First-principles data

The reaction SiH3CH3(g) + H* → SiH2CH3* + H2(g) (exchange with a surface group; the two bonds swap partners) at a surface Sn atom next to Ge on H-covered Ge(001)-2×1 (surface supercell of 2.56 nm²) was studied in transition-state theory on r²SCAN+rVV10 (remark: not checked against measurements; a lower path may exist), where its decadic logarithm of the rate per available site in 1/s, from the gas phase over the barrier, at 1 Torr and 300 °C equals -14.0, its decadic logarithm of the rate per available site in 1/s, from the gas phase over the barrier, at 1 Torr and 400 °C equals -11.5, its decadic logarithm of the rate per available site in 1/s, from the gas phase over the barrier, at 1 Torr and 500 °C equals -9.6, its log10 of the rate coefficient in s⁻¹ for crossing the barrier out of the adsorbed state at 300 °C equals -5.7, its log10 of the rate coefficient in s⁻¹ for crossing the barrier out of the adsorbed state at 400 °C equals -3.0 and its log10 of the rate coefficient in s⁻¹ for crossing the barrier out of the adsorbed state at 500 °C equals -1.0.

Within r²SCAN on HSE06 geometries, Os replacing Ti in rutile TiO2 (charge -1, spin 1/2, about C2h symmetry, nucleus: O with 2 Ti at 1.94 to 1.95 Å and 1 Os at 2.00 Å, 2.0 Å from the atom with the most spin, mean of 2 alike) (remark: in a test radical the isotropic part was over 25% off the all-electron value) is found to have an a_iso(¹⁷O) of -3.06 MHz and a ¹⁷O anisotropic HFCC A_aniso (A∥ = A_iso + 2A_aniso) of -5.44 MHz.

Within rev-vdW-DF2, BH3 adsorbate on Rh(111) with a preadsorbed Me-amd density of 2.5 nm⁻² (1.57 nm² cell, Me-amd: N,N'-dimethylacetamidinate) (remark: this method missed its lab check on clean surfaces) is found to have an adsorption energy E_ads (negative = bound) of -2.67 eV.

The reaction O-H* + BCl3 → O-BCl2* + HCl (first ligand exchange) on hydroxylated monoclinic HfO2(001), with 7.6 bridging OH per nm² (simulation cell of area 1.06 nm²) was studied in rev-vdW-DF2//r²SCAN+rVV10 (remark: r2SCAN+rVV10 missed its lab check on barriers; a higher saddle may lie on the way; a lower path may exist), where its energy barrier relative to the adsorbed reactants equals 0.99 eV, its transition-state energy relative to the separated reactants equals -0.83 eV and its reverse barrier from an intermediate equals 1.58 eV.